Computed values

Crystal; Symmetry; Case; Functional; Remark; Result
amorphous SiOCN with 11 at.% H (Si40O40N18C10H14 model); -; reaction Si-O + HCl → Si-Cl + H-O of one molecule with one Si-O bond, a single typical 1.62 Å bond between the attacked Si (bound to 3 O, 1 N) and the leaving O (bound to 2 Si, bond angle 120°); PBE0-D3(BJ) on r2SCAN+rVV10 geometries; the glass is a bond-switching model; "computed band gap Eg at Γ of the pristine host (no molecule present) 6.67 eV; computed Eg (supercell, Γ, pre-reaction complex) 6.68 eV"
bare tetragonal SrTiO3(001), SrO-ended; -; ordered monolayer of the thiol C6H6S (R-SH → RS* + H*, R = phenyl, H* on a surface anion), molecules packed at 3.3 per nm², 1 to a cell; rev-vdW-DF2; -; "average number of molecule–surface bonds 2 per molecule; average length of the bonds between the molecule's sulfur and surface strontium 3.00 Å"
monoclinic O2Zr; P2_1/c; Hf_Zr-C_O, charge +1, spin 1/2, on the O site with 3 Zr at a mean 2.09 Å, about C1 symmetry, nucleus: Zr with 7 O at 2.04 to 2.29 Å, 3.15 Å from the atom with the most spin; HSE06; the isotropic part lacks core polarization; ⁹¹Zr dipolar hyperfine term T (A∥ = a_iso + 2T) -2.08 MHz
α-quartz O2Si; P3_221; Pb_Si center, charge -1, spin 1/2, about C1 symmetry, nucleus: Si with 4 O at 1.57 to 1.63 Å, 3.39 Å from the atom with the most spin; HSE06; the isotropic part lacks core polarization; "isotropic HFCC of ²⁹Si -13.7 MHz; A_dip(²⁹Si) (A∥ = A_iso + 2A_dip) -1.31 MHz"